Computed values

At the GGA-PBEsol level, O inserted interstitially at a Σ3 symmetric tilt grain boundary in BCC Mo (boundary plane (111), tilt axis [1-10]) (oxygen at an areal density of one atom per 0.17 nm² of interface, tensile loading normal to the interface at 0 K, no transverse strain allowed, 30-site bicrystal with a minimum width of 4.5 Å and interfaces 14 Å apart) (remark: not checked against measurements) shows a gain in theoretical tensile strength over the clean boundary (negative if weakened) of -38.3 %. At the r²SCAN level, vacancy-assisted Mo migration in zirconium(III) nitride (#225) (substitutional on the Zr site, paired with a Zr vacancy, chemical potentials limited by the elemental phases or spontaneous vacancy formation, competing compounds neglected) (remark: this method missed its lab check; diffusion in real samples may be far faster) shows an activation energy for diffusion including vacancy formation in the zirconium-rich limit of 6.00 eV and an activation energy for diffusion including vacancy formation in the nitrogen-rich limit of 3.78 eV.